MnNi6Zn (P4/mmm) was studied in AM05+SOC, where its magnetic moment per atom equals 0.68 μB per atom.
Within r²SCAN, Fe₂Pd₈Ga (C2/m) is found to have a magnetic moment per atom of 0.75 μB per atom.
NbV₄Co (F-43m) was studied in r²SCAN, where its magnetic moment per atom equals 0.44 μB per atom.
Within HSE06, MoPO4 (Cmcm) (at 15 GPa) (remark: not the ground state) is found to have a magnetic moment per atom of 0.50 μB per atom.